Simulation summary

## Al4Ga4Se7S [P3m1], +3% biaxial strain parallel to (0001)
HSE06+D3 results
strain normal to the (0001) plane: -1.789 %

## Ba2PdNiSb2 [P-6m2], +2.4% biaxial strain in the (0001) plane
GGA-PBEsol results
strain normal to the (0001) plane: -1.968 %

## barium scandium rhodium oxide (BaScRhO6) [P-31c], -2% biaxial strain parallel to (0001)
r²SCAN results
strain normal to the (0001) plane: 2.570 %

## Sn6Ge5Si5 [P3m1], +1% biaxial strain in the (0001) plane
r²SCAN results
strain normal to the (0001) plane: -0.343 %

## W5MoN6 [P3m1], -2% biaxial strain in the (0001) plane
r²SCAN results
strain normal to the (0001) plane: 1.385 %

## palladium sulfide (PdS) [P6_3/mmc], +2% biaxial strain parallel to (0001)
GGA-PBEsol results
strain normal to the (0001) plane: -1.997 %

## As4Te3 [R-3m], +0.8% biaxial strain parallel to (0001)
r²SCAN results
strain normal to the (0001) plane: -1.505 %

## 87R-SiC [R3m], +2.4% biaxial strain in the (0001) plane
HSE results
strain normal to the (0001) plane: -0.455 %

## indium vanadium oxide (In3VO7) [R3m], +2% biaxial strain parallel to (0001)
HSE results
strain normal to the (0001) plane: -2.196 %

## zirconium germanide (Zr5Ge3) [P6_3/mcm], -1% biaxial strain parallel to (0001)
r²SCAN results
strain normal to the (0001) plane: 0.479 %

## V2NbTaPbO11 [R3m], -1% biaxial strain parallel to (0001)
r²SCAN results
strain normal to the (0001) plane: 0.935 %

## Ir3CuAl6 [P3m1], -1% biaxial strain in the (0001) plane
r²SCAN results
strain normal to the (0001) plane: 0.692 %

## sodium niobium sulfide (NaNbS2) [P-6m2], -1% biaxial strain parallel to (0001)
HSE results
strain normal to the (0001) plane: 0.450 %

## intermetallic TaWMo2Co12 [P-6m2], +1% biaxial strain parallel to (0001)
r²SCAN results
strain normal to the (0001) plane: -0.652 %

## strontium calcium tin silicide (Sr6Ca6SnSi5) [P-6], +0.75% biaxial strain parallel to (0001)
r²SCAN results
strain normal to the (0001) plane: -0.442 %

## LiNbO3-type TiMgO3 [R3c], -2% biaxial strain parallel to (0001)
HSE results
strain normal to the (0001) plane: 1.414 %

## AuHf4GeC2 [P-6m2], +1.5% biaxial strain parallel to (0001)
r²SCAN results
strain normal to the (0001) plane: -1.040 %

## titanium tin tantalum sulfide (TiSnTaS6) [R3], -0.8% biaxial strain parallel to (0001)
r2SCAN+D3(BJ) results
strain normal to the (0001) plane: 0.412 %

## niobium tungsten selenide (Nb4WSe10) [R3m], -3% biaxial strain parallel to (0001)
r2SCAN+rVV10 results
strain normal to the (0001) plane: 1.347 %

## ScGeSbSe4 [R3m], +1.6% biaxial strain in the (0001) plane
r2SCAN+rVV10 results
strain normal to the (0001) plane: -1.722 %

## La2MgSiO6 [R-3], -2.4% biaxial strain parallel to (0001)
HSE results
strain normal to the (0001) plane: 1.434 %

## hafnium tin selenide (HfSnSe4) [P-3m1], +2% biaxial strain parallel to (0001)
r2SCAN+D3(BJ) results
strain normal to the (0001) plane: -1.173 %

## intermetallic Fe4PtNi [P6/mmm], -1% biaxial strain parallel to (0001)
GGA-PBEsol results
strain normal to the (0001) plane: 0.397 %

## intermetallic Nb6V [R-3], +0.75% biaxial strain parallel to (0001)
r²SCAN results
strain normal to the (0001) plane: -1.063 %